Computed values

When Fe on Ga's site next to Sn on Ga's site in β-Ga2O3 [C2/m] (charge +1, spin 5/2, on the Ga site with 6 O at a mean 2.00 Å and the Ga site with 6 O at a mean 2.00 Å, about C1 symmetry, nucleus: Fe with 6 O at 1.93 to 2.18 Å, part of the defect and with the most spin) is calculated with PBEsol on HSE06 geometries (remark: transition-metal guests' couplings missed their lab check; the orbital term is left out, and may be large), the ⁵⁷Fe isotropic HFC constant is -16.2 MHz and the anisotropic ⁵⁷Fe hyperfine coupling constant b (A∥ = a + 2b) is 0.17 MHz.